1. Heusler TiAlRu2 (Fm-3m): DFT (r2SCAN) volume 13.9 Å³ per atom